Simulation summary

We ran HSE06 hybrid DFT on an Al substitutional on B adjacent to a vacant B site (Al_B–Va_B) in c-BN (in the lowest-energy configuration along its migration path) (remark: a rival form or path lies close; not checked against measurements) and found that its relaxation volume (charge -3, Fermi level at the valence band top) is 11.8 Å³ and its relaxation volume (charge -3, Fermi level at the conduction band bottom) is 10.2 Å³.
We ran DD-r²SCAN on a Hf substitutional on Ga (Hf_Ga) in wurtzite GaN [P6_3mc] (most favourable atomic arrangement for each defect charge) (remark: not checked against measurements) and found that its relaxation volume (charge +1, Fermi level at the valence band top) is 7.3 Å³, its relaxation volume (charge +1, Fermi level at the conduction band bottom) is 13.3 Å³, its slope of the formation energy with tensile biaxial strain in the (001) plane (charge +1, Fermi level at the valence band top) is -208 meV/% and its slope of the formation energy with tensile strain under uniaxial stress along [100] (charge +1, Fermi level at the valence band top) is -70 meV/%.
We ran GGA-PBEsol on the Sb–vacancy pair (Sb_Si–Va_Si) in diamond cubic Si (in the lowest-energy configuration along its migration path) (remark: a rival form or path lies close; the same calculation in r2SCAN missed its lab check) and found that its relaxation volume (charge +1, Fermi level at the valence band top) is -9.0 Å³ and its relaxation volume (charge +1, Fermi level at the conduction band bottom) is -12.0 Å³.
We ran DD-r²SCAN on an As substitutional on Si adjacent to an O interstitial (As_Si–O_i) in low quartz (SiO2) (most favourable atomic arrangement for each defect charge) (remark: not checked against measurements) and found that its relaxation volume (charge 0) is 14.4 Å³.
When N on C's site next to interstitial O in 4H-SiC [P63mc] (in its lowest form at each charge) is calculated with r2SCAN meta-GGA (remark: not checked against measurements), the relaxation volume (charge -1, Fermi level at the valence band top) is 7.4 Å³, the relaxation volume (charge -1, Fermi level at the conduction band bottom) is 7.1 Å³, the slope of the formation energy with tensile biaxial strain in the (001) plane (charge -1, Fermi level at the valence band top) is -175 meV/%, the slope of the formation energy with tensile strain under uniaxial stress along [100] (charge -1, Fermi level at the valence band top, minimum over orientations) is -73 meV/% and the slope of the formation energy with tensile strain under uniaxial stress along [100] (charge -1, Fermi level at the valence band top, maximum over orientations) is -69 meV/%.
When a substitutional Cl impurity at the Al site in tetragonal Ru2Al3 [I4/mmm, No. 139] (the 2a Al site) is calculated with r2SCAN meta-GGA, the relaxation volume (245-site supercell) is 5.8 Å³, the distance from the defect atom to the nearest Ru atom is 2.32 Å, the displacement of the Cl defect atom from the center of its site is 0.61 Å and the Bader charge of the Cl defect atom is -0.58 e.
We ran r2SCAN meta-GGA on an interstitial C atom (C_i) in Rh2Si [Pnma] and found that its relaxation volume (192-site supercell) is 10.1 Å³, its distance from the defect atom to the nearest Si atom is 1.87 Å and its Bader charge of the C defect atom is -1.16 e.
We ran r2SCAN meta-GGA on a vacant Al site (Va_Al) in RuAl [Pm-3m] and found that its relaxation volume (108-site supercell) is -4.8 Å³.